Computed values

FeCoPt₂ [Fm3̄m, #225] by EAM (force field) (remark: not the ground state) => longitudinal speed of sound in a polycrystal 4.305 km/s, transverse speed of sound in a polycrystal 1.810 km/s, elastic Debye temperature 263.6 K
LuNiSn₄ [Cmmm, #65] by DFT-PBE => lattice constant a 4.389 Å, lattice constant b 28.29 Å, lattice constant c 4.477 Å
trimagnesium diarsenide [Pn3̄m, #224], ε_biax = +0.8% in the (001) plane by DFT-PBEsol => calculated smallest direct gap 0.628 eV [experimental value: unstrained Mg3As2 (cubic, Ia-3): band gap = 2.6 eV]
BiInGa₂O₆ [R3, #146] by DFT-PBE => hole mass (harmonic mean over directions) 2.183 m_e
SnSiO₄ [F4̄3m, #216], at 2 GPa by PBE+D3 => volume 22 Å³/atom
MgCdZnS₃ [P3m1, #156] by DFT-PBE => hole mass (harmonic mean over directions) 0.489 m_e, shear modulus (Hill average) 21.37 GPa, Young's modulus (Hill average) 57.10 GPa, elastic constant C11 91.84 GPa, elastic constant C12 42.86 GPa
W2MoTe2SSe3, sheet, -0.75% biaxial strain in its plane by SCAN (remark: doubtful) => electron affinity 3.6 eV
SrZnSi₂O₆ [C2/c, #15] by rigid-ion Morse (force field) => lowest optical phonon at the zone centre (negative if imaginary) 82.17 cm⁻¹
TiC₃O₈ [C2, #5] by DFT-PBEsol => formation energy -1.5 eV/atom
TiSnSi2O8 [P3], at 1.5 GPa by rigid-ion Morse (force field) => volume 19 Å³/atom
Sn2ZrTiO6 [Pmm2] by DFT-r2SCAN => formation energy -2.6 eV/atom
Fe2PtNi5 [Pmmm] by DFT-PBEsol => formation energy -0.1 eV/atom
Sn₂Si₄CGe₅ [P1, #1] by PET-OMAD-S (machine-learned potential) => volume 21 Å³/atom
TiMoN₂ [Cc, #9] by DFT-PBE => volume 10 Å³/atom
Al₃PAsSb [P3m1, #156] by LAK => formation energy -0.5 eV/atom
dipotassium monosulfide [Fm3̄m, #225] by GW (G₀W₀@PBE) => calculated band gap 4.1 eV